{"formula": "BiSbSe2Te", "case": "sheet", "xc": "LDA", "EA [eV]": 4.89}
{"formula": "cubic WO₃", "xc": "revPBE", "remark": "doubtful", "CBM effective mass [m0]": 0.23, "experiment": "WO3 (P21/c): electron mass 0.9 m_e (298 K, approximate value)"}